First-principles data

| crystal | symmetry | functional | result |
|---|---|---|---|
| Mn₂AuN | P2₁/m, monoclinic | DFT-r2SCAN | manganese 3d density of states at the Fermi energy per eV per manganese atom 0.35; gold 5d density of states at the Fermi energy per eV per gold atom 0.087; nitrogen 2p density of states at the Fermi energy per eV per nitrogen atom 0.18 |
| SrPdAl₆ | P4/mmm, tetragonal | DFT-r2SCAN | strontium 4d density of states at the Fermi energy per eV per strontium atom 0.28; palladium 4d density of states at the Fermi energy per eV per palladium atom 0.060; aluminum 3p density of states at the Fermi energy per eV per aluminum atom 0.23 |
| SrAl3 | P63/mmc | DFT-r2SCAN | strontium 4d density of states at the Fermi energy per eV per strontium atom 0.40; aluminum 3p density of states at the Fermi energy per eV per aluminum atom 0.30 |
| MgNi₂In₂ | P2₁/m, monoclinic | DFT-r2SCAN | nickel 3d density of states at the Fermi energy per eV per nickel atom 0.71; indium 5s density of states at the Fermi energy per eV per indium atom 0.064; indium 5p density of states at the Fermi energy per eV per indium atom 0.45 |
| NiSn2 | Fm-3m | DFT-r2SCAN | nickel 3d density of states at the Fermi energy per eV per nickel atom 0.42; tin 5s density of states at the Fermi energy per eV per tin atom 0.10; tin 5p density of states at the Fermi energy per eV per tin atom 0.21 |
| EuY₂Cu₂Al₇ | R-3m, rhombohedral | DFT-r2SCAN | europium 5d density of states at the Fermi energy per eV per europium atom 0.54; europium 4f density of states at the Fermi energy per eV per europium atom 1.05; yttrium 4d density of states at the Fermi energy per eV per yttrium atom 0.96; copper 3d density of states at the Fermi energy per eV per copper atom 0.072; aluminum 3p density of states at the Fermi energy per eV per aluminum atom 0.26 |
| AuZn2 | Pnma | DFT-r2SCAN | gold 5d density of states at the Fermi energy per eV per gold atom 0.050; zinc 3d density of states at the Fermi energy per eV per zinc atom 0.005 |
| NiPd3Cu12 | P4/mmm | DFT-r2SCAN | nickel 3d density of states at the Fermi energy per eV per nickel atom 0.72; palladium 4d density of states at the Fermi energy per eV per palladium atom 0.17; copper 3d density of states at the Fermi energy per eV per copper atom 0.18 |
| ordered Ta₀.₈₁₂₅Nb₀.₁₈₇₅ | Amm2, orthorhombic | DFT-r2SCAN | tantalum 5d density of states at the Fermi energy per eV per tantalum atom 1.09; niobium 4d density of states at the Fermi energy per eV per niobium atom 1.06 |
| PtGe | C2/m, monoclinic | DFT-r2SCAN | platinum 5d density of states at the Fermi energy per eV per platinum atom 0.17; germanium 4s density of states at the Fermi energy per eV per germanium atom 0.087; germanium 4p density of states at the Fermi energy per eV per germanium atom 0.23 |
| Pd₃Bi₂Sb₂ | C2/m, monoclinic | DFT-r2SCAN | palladium 4d density of states at the Fermi energy per eV per palladium atom 0.21; bismuth 6s density of states at the Fermi energy per eV per bismuth atom 0.031; bismuth 6p density of states at the Fermi energy per eV per bismuth atom 0.39; antimony 5s density of states at the Fermi energy per eV per antimony atom 0.050; antimony 5p density of states at the Fermi energy per eV per antimony atom 0.48 |
| Y₂Pd₂Si₃ | Cmcm, orthorhombic | DFT-r2SCAN | yttrium 4d density of states at the Fermi energy per eV per yttrium atom 0.55; palladium 4d density of states at the Fermi energy per eV per palladium atom 0.32; silicon 3p density of states at the Fermi energy per eV per silicon atom 0.32 |